{"formula": "beta-GaS", "sg": "P63/mmc", "case": "V substituting for S, 1 in 16", "xc": "r²SCAN+rVV10", "remark": "doubtful: the moment doesn't fit the electron count, so bands are partly filled on this k-mesh", "net μ_spin per cell [μB]": 4.625, "maximum spin magnetic moment on a single atom [μB]": 3.177}
{"formula": "Bi2AcLi2K", "sg": "#164", "xc": "DFT-PBEsol", "Debye temperature (elastic) [K]": 184.7}
{"formula": "Zn6TiZr5", "sg": "#65", "case": "(010) slab, t_film = 20.7 Å", "xc": "r²SCAN+rVV10", "theoretical band-gap energy [eV]": 0.0}
{"formula": "W2Zr13Hf3P18", "sg": "#1", "case": "pair in the middle configuration", "xc": "DFT-r2SCAN", "closest separation of the W atom pair [Å]": 4.127}
{"formula": "Zr2Hf3C2N3", "sg": "#8", "case": "neutral point defect V_Zr (next to 3 C and 3 N), 30-atom supercell, elemental reference states", "xc": "DFT-PBEsol", "formation enthalpy [eV]": 5.7}
{"formula": "Y3Al4Ge2", "sg": "P31m", "case": "As substituting for Ge, 1 in 6", "xc": "vdW-DF2", "remark": "doubtful: it includes the strain energy of another functional's geometry", "substitution energy [eV]": -0.3}
{"formula": "Al6Co5Fe", "sg": "#65", "case": "(010) slab, t_film = 12.0 Å", "xc": "WC", "remark": "doubtful: it includes the strain energy of another functional's geometry", "surface energy per unit area [J/m^2]": 2.7}
{"formula": "GaZnIr2", "sg": "#225", "case": "point defect Ge_Ga, 1 of 8 replaced", "xc": "HSE12s", "electronic DOS in a window of about ±0.4 eV centered on the Fermi energy [states/eV per atom]": 0.191}
{"formula": "Nb2N3", "sg": "#62", "xc": "DFT-HSE06", "theoretical band-gap energy [eV]": 0.0}
{"formula": "1T-hafnium ditelluride", "case": "neutral point defect V_Te, 27-atom supercell", "xc": "r²SCAN+D3(BJ)", "average outward breathing displacement of the defect's nearest neighbours [Å]": 0.343, "largest atomic shift in the host crystal [Å]": 0.349}
{"formula": "Fe3CoNi", "sg": "P4mm", "case": "(110) surface, 3.5 Å film", "xc": "DFT-r2SCAN", "magnetic moment [Bohr magnetons per atom]": 2.3}
{"formula": "In4SbSe3", "sg": "#139", "xc": "r²SCAN+D3(BJ)", "formation energy from the elements [eV atom⁻¹]": -0.5}
{"formula": "ordered CdS0.5Se0.5", "sg": "#122", "case": "neutral point defect He_i, 40-atom supercell, elemental reference states", "xc": "DFT-PBEsol", "formation enthalpy [eV]": 0.5}
{"formula": "ordered CuTe0.5Se1.5", "sg": "#9", "case": "(010) slab, t_film = 5.7 Å", "xc": "WC", "ionization energy [eV]": 4.8}
{"formula": "Au4In5Sn3", "sg": "Fmm2", "case": "neutral Au vacancy, 24-atom cell, from the pure elements", "xc": "DFT-HSE06", "remark": "doubtful: it includes the strain energy of another functional's geometry", "formation enthalpy [eV]": 1.1}
{"formula": "LaRuIrGa2", "sg": "I-4m2", "case": "(100) surface, 4.4 Å film", "xc": "DFT-PBEsol", "average nearest-neighbour interatomic distance [Å]": 2.539, "distance between the top and bottom atomic planes of the slab [Å]": 3.166, "shortest interatomic distance [Å]": 2.526}
{"formula": "CuAuB2S4", "sg": "P1", "xc": "DFT-r2SCAN", "remark": "doubtful", "electron band mass [m_e]": 0.74}
{"formula": "Nb4Ti", "sg": "#12", "case": "(100) slab, t_film = 13.4 Å", "xc": "r²SCAN+rVV10", "remark": "doubtful: it includes the strain energy of another functional's geometry", "surface energy per unit area [J/m^2]": 2.7}
{"formula": "PtZr2Si2", "sg": "#71", "xc": "DFT-r2SCAN", "formation energy from the elements [eV atom⁻¹]": -1.1}
{"formula": "MnAuAg", "sg": "I4mm", "case": "(100) surface, 5.0 Å film", "xc": "HSEsol", "electronic DOS in a window of about ±0.2 eV centered on the Fermi energy [states/eV per atom]": 0.316, "spin polarisation of the electronic states near the Fermi level [%]": -23.18, "maximum spin magnetic moment on a single atom [μB]": 4.586}
{"formula": "D019 AlLa3", "xc": "SevenNet-0 (machine-learned potential)", "formation energy from the elements [eV atom⁻¹]": -0.2}
{"formula": "In2Cu2S3Te", "sg": "#5", "case": "point defect Cd_Cu, 1 of 8 replaced", "xc": "DFT-HSE06", "remark": "doubtful: it includes the strain energy of another functional's geometry", "substitution energy [eV]": 0.8}
{"formula": "Si4C", "sg": "#44", "case": "point defect As_Si (site 2 of 5), 1 of 40 replaced", "xc": "DFT-HSE06", "electronic DOS in a window of about ±0.4 eV centered on the Fermi energy [states/eV per atom]": 0.074}
{"formula": "Ta2Al4C5", "sg": "#12", "case": "neutral point defect V_C (next to 4 Al), 33-atom supercell, elemental reference states", "xc": "DFT-r2SCAN", "formation enthalpy [eV]": 1.6}